| Formula | Symmetry | Case | Method | Remark | Result | measured |
|---|---|---|---|---|---|---|
| Al2Te3 | R-3m | - | r²SCAN | - | density of states within about 0.2 eV of the Fermi level 0.191 states/eV per atom | - |
| orthorhombic Ca5TeSe4 | Immm, No. 71 | at a pressure of 1 GPa | PBEsol | - | volume 25.9 Å³ per atom | - |
| tetragonal TiRh4Al3 | P4/mmm, No. 123 | - | HSE06 | - | formation energy -1.29 eV per atom | - |
| MgGa2Te4 | R-3m | - | HISS+SOC | - | calculated band gap 0.64 eV | - |
| tetragonal AuInGeO4 | I-4, No. 82 | lattice fixed to that of AgInGeO4 | PBEsol | without LO-TO splitting | highest zone-center phonon 747 cm⁻¹ | - |
| monoclinic Ca2HfZrP4 | P2/m, No. 10 | - | r²SCAN | - | formation energy -1.47 eV per atom | - |
| InGa3P2As2 | P3m1 | at 1 GPa | optB88-vdW | - | volume 23.6 Å³ per atom | - |
| rhombohedral CaCd2ZnSe4 | R3m, No. 160 | at a pressure of 2 GPa | DSH+SOC | - | calculated smallest direct gap 2.273 eV | - |
| rhombohedral Al2AsSb | R3m, No. 160 | [11-20] axis strained uniaxially by +0.5% | MGGAC | - | calculated band gap 1.59 eV | - |
| α-cristobalite silicon dioxide | - | +1% biaxial strain parallel to (001) | evGW0@PBEsol | - | calculated band gap 8.97 eV | unstrained SiO2 (amorphous): band gap = 8.8 eV (photoconductivity threshold taken as the gap) |
| tetragonal K2SrSnS4 | I-42m, No. 121 | -4.5% biaxial strain parallel to (001) | SevenNet-0+D3(BJ) (machine-learned potential) | - | volume 24.2 Å³ per atom | - |
| trigonal K2CdSnBi2 | P3m1, No. 156 | - | r²SCAN | - | elastic constant C11 39.24 GPa; elastic constant C12 18.72 GPa; elastic constant C13 8.26 GPa; elastic constant C33 25.03 GPa; elastic constant C44 -0.72 GPa | - |